DFT results

| crystal | symmetry | system | functional | result |
|---|---|---|---|---|
| NaSbTe2 | R-3m | (11-20) surface, 6.5 Å film | GGA-PBEsol | surface energy 0.5 J/m2 |
| Mg3 Pb2 Se6 Sn1(010) | C2/m, #12 | 12.4 Å thick film | r2SCAN meta-GGA | ionization energy 4.4 eV |
| ordered InP₀.₅Sb₀.₅ | R3m, #160 | - | GGA-PBEsol | volume 30 Å³/atom |
| Na2CdSnSe4 | C2/m | (010) surface, 6.0 Å film | GGA-PBEsol | ionization energy 4.5 eV |
| ordered Sb₂Se₁.₅Te₁.₅ | Pm, #6 | sheet, 1 layer thick | PBE+D3(BJ) | cleavage energy 0.6 J/m2 |
| Al1 As3 Ga2 | Cm, #8 | Zn_Ga defect, 1 in every 10 substituted | PET-OMAD-S+D3(BJ) (machine-learned potential) | substitution energy 0.7 eV |
| aluminium tantalate (AlTaO₄) | C2/m, #12 | - | r2SCAN meta-GGA | energy of formation -3.2 eV/atom |
| Al1 B4 In1 N6 | Cm, #8 | - | MACE-MPA-0 (machine-learned potential) | energy of formation -0.6 eV/atom |